When CoCu₃Al₃ (space group Imm2) (under biaxial strain of +1.5% in the (100) plane) is calculated with MACE-MPA-0 (machine-learned potential), the ΔE vs. the undeformed cell is 3.406 meV atom⁻¹ and the average in-plane stress (σxx + σyy)/2 (tensile > 0) is 2.839 GPa.
We ran SevenNet-0 (machine-learned potential) on Zr₄ZnGeC₂ (space group P-6m2) (-1.2% [11-20] uniaxial strain) and found that its atomic volume is 17 Å3/atom.
When SiGe (space group R-3m) (-1.5% equibiaxial strain in (11-20), other strain components zero) is calculated with PBEsol, the ΔE vs. the undeformed cell is 6.500 meV atom⁻¹ and the average in-plane stress (σxx + σyy)/2 (tensile > 0) is -3.252 GPa.
We ran PET-OMat-S (machine-learned potential) on Fe₆AlSbN₂ (space group Fm-3m) and found that its VRH shear modulus G is 94.54 GPa and its Young's modulus (Voigt–Reuss–Hill average) is 214.6 GPa.
We ran r²SCAN on ScInN₂ (space group R-3m) and found that its lowest optical phonon frequency at Γ (imaginary shown as negative) is 137.5 cm-1.
When VW7N8 (space group P3m1) (+0.75% uniaxial strain along [0001]) is calculated with PBEsol, the lattice constant a is 5.639 angstrom, the c lattice constant is 5.725 angstrom, the density ρ is 15.27 g cm⁻³, the mean nearest-neighbour (NN) spacing is 2.136 angstrom, the shortest bond length from W to its first coordination sphere is 2.137 angstrom and the largest W–ligand distance in the first coordination shell is 2.208 angstrom.
We ran PBE on otavite (CdCO3) (space group R-3c) (+1.5% biaxial strain in the (10-10) plane, other dimensions held) (remark: doubtful) and found that its harmonic mean of the directional hole effective masses is 1.834 m0.
We ran PBEsol on Fe₇Co₅Ni₂ (space group P2/m) (+2% [001] uniaxial strain) and found that its atomic volume is 11 Å3/atom.
When zinc-blende GaSb (space group F-43m) is calculated with PBE+D3(BJ), the atomic volume is 29 Å3/atom.
We ran optB88-vdW on caesium auride (space group Pm-3m) (-2.25% strain along the [111] axis, no transverse cell relaxation) and found that its effective mass of electrons is 0.22 m0.
When SnGe₂SiO₈ (space group Cmm2) is calculated with PBE, the effective mass of electrons is 0.25 m0.
When CaMgB₈ (space group Pmn2₁) is calculated with RPBE (remark: doubtful: the gap is so narrow that the bands may be crossed or inverted), the calculated bandgap is 0.1 eV.